DFT results

compound	space group	method	remark	magnetic moment [Bohr magnetons per atom]
CaFeIn3O4	C2/m	r²SCAN	the magnetic order is undecided	0.3
cubic silicon pyrophosphate	Pa3̄	r²SCAN	-	0.0
KCo2N2	I4/mcm	r²SCAN	-	0.0
Cs₂Au₂CdBi₂	C2/m	r2SCANh	-	0.0
molybdenum(III) oxide	P6₃22	r2SCAN+U	-	0.0
ZrB₈	Cm	r²SCAN	-	0.0
MnN	P63/mmc	r²SCAN	-	0.0
Au6AlSi	Fm-3m	r²SCAN	-	0.0
YNi₂Au₃	Pca2₁	r²SCAN	-	0.0
Mg2Ta7V2Be32C26	R3m	r²SCAN	-	0.0
Lu₂MnO₄	P2₁/c	r2SCAN+U	-	0.0
ZnNiZrO5	P-1	r2SCAN+U	-	0.0